Calculations on Ba2MgInZn2Ga4 (C222) with HSE06 yield a lowest optical phonon at the zone centre (negative if imaginary) of 54.78 cm⁻¹.

Calculations on trigonal In5AlP6 (P3m1) with TASK yield a hole mass (harmonic mean over directions) of 0.312 m_e.

With PBEsol, we obtain for Pt2CoAl3 (P4/mmm) (-1.5% uniaxial strain along [110]) a density of states within about 0.2 eV of the Fermi level of 0.451 states/eV per atom, an energy relative to the unstrained cell of 1.416 meV/atom and a uniaxial stress, positive in tension of -2.701 GPa.

Calculations on BAl2N3 (Cc) (+2% biaxial strain in the (100) plane) with PBEsol yield an energy relative to the unstrained cell of 12.07 meV/atom and a mean in-plane stress, positive in tension of 10.59 GPa.

With r2SCAN+SOC, we obtain for TaW3CN3 (Pmm2) a volume of 10.4 Å³ per atom.

Calculations on rhombohedral Sb2Se2Te (R-3m) (+4.5% shear strain between [11-20] and [0001]) with LDA (remark: without LO-TO splitting) yield a top optical phonon of 192 cm⁻¹.

With PBEsol, we obtain for tetragonal CaGa2SiN4 (I-42m) (at 12 GPa) a lowest optical phonon at the zone centre (negative if imaginary) of 197.1 cm⁻¹, a mean electronic relative permittivity of 5.946, a long-wavelength refractive index (mean over directions) of 2.438 and a birefringence (extraordinary less ordinary index) of -0.091.

Calculations on orthorhombic HgZn5Se6 (C222) with PET-MAD-S 1.6 (machine-learned potential) yield a lowest optical phonon at the zone centre (negative if imaginary) of 37.42 cm⁻¹, a mean lattice thermal conductivity at 300 K of 2.846 W/(m K) and a mean lattice thermal conductivity at 300 K with a single isotope of each element of 2.910 W/(m K).

Calculations on orthorhombic MgGa2PbN4 (Pmm2) with PBEsol yield a shear modulus (Hill average) of 67.39 GPa, a Young's modulus (Hill average) of 174.0 GPa, a Poisson's ratio (Hill average) of 0.291, a longitudinal speed of sound in a polycrystal of 5.825 km/s, a transverse speed of sound in a polycrystal of 3.163 km/s and an elastic Debye temperature of 445.0 K.

With MS0, we obtain for rhombohedral InGaSc2N4 (R3m) a volume of 14.1 Å³ per atom.

With PBEsol, we obtain for Ti2ZrZn3 (P4/mmm) a calculated band gap of 0.00 eV.

With r2SCAN, we obtain for tetragonal BaSr2Cd (I4/mmm) a calculated band gap of 0.00 eV.

With PBEsol, we obtain for Ca2LaNi (P4mm) a bulk modulus of 31 GPa.

Calculations on trigonal Ba3Al2MoO9 (P-3m1) with M08-HX yield a calculated band gap of 6.14 eV.

Calculations on BaMgAuGa2 (Imm2) with PET-OMat-S (machine-learned potential) yield a shear modulus (Hill average) of 18.96 GPa, a Young's modulus (Hill average) of 50.08 GPa, a Poisson's ratio (Hill average) of 0.321, a longitudinal speed of sound in a polycrystal of 3.254 km/s, a transverse speed of sound in a polycrystal of 1.673 km/s and an elastic Debye temperature of 192.3 K.

With SevenNet-0 (machine-learned potential), we obtain for trigonal Cd2Be2SSe3 (P3m1) a lowest optical phonon at the zone centre (negative if imaginary) of 28.86 cm⁻¹.

Calculations on monoclinic BaHfAs2O8 (C2/m) with HLE17 (remark: doubtful) yield a hole mass (harmonic mean over directions) of 4.386 m_e.

With r2SCAN, we obtain for cubic MgRuPdIn (F-43m) a lowest optical phonon at the zone centre (negative if imaginary) of 158.3 cm⁻¹.

With HSE06, we obtain for monoclinic CsTlK2I4 (P2/m) an energy of formation of -1.48 eV per atom.

Calculations on ZrNiZnAl (P-3m1) with PBEsol yield an elastic constant C33 of 221.9 GPa, an elastic constant C44 of 66.70 GPa, a Poisson's ratio (Hill average) of 0.283, a longitudinal speed of sound in a polycrystal of 5.797 km/s, a transverse speed of sound in a polycrystal of 3.191 km/s and an elastic Debye temperature of 426.5 K.

With HISS+SOC, we obtain for monoclinic Cu2CdPbS2Se2 (C2) a volume of 23.4 Å³ per atom.

With r2SCAN, we obtain for monoclinic BaCd3Sn2O8 (Pm) a static permittivity of 14.8.

Calculations on GeSi2 (P-3m1) (+1.5% biaxial strain in the (0001) plane) with r2SCAN yield an energy relative to the unstrained cell of 6.062 meV/atom and a mean in-plane stress, positive in tension of 3.116 GPa.

With rigid-ion Morse (force field), we obtain for hexagonal CaO (P63/mmc) (+1.5% biaxial strain in the (0001) plane, other dimensions held) an energy relative to the unstrained cell of 4.845 meV/atom and a mean in-plane stress, positive in tension of 3.636 GPa.